Q: What does r2SCAN meta-GGA give for tetragonal La2Mg3Y (space group P4/mmm)?
A: The average QTAIM atomic volume of La is 32.6 Å³, the average QTAIM atomic volume of Y is 24.6 Å³ and the average QTAIM atomic volume of Mg is 30.3 Å³.

Task: estimate the r2SCAN meta-GGA result for monoclinic Ag2LaSn2 (space group P2_1/m).
Answer: calculated band gap including spin-orbit coupling 0.00 eV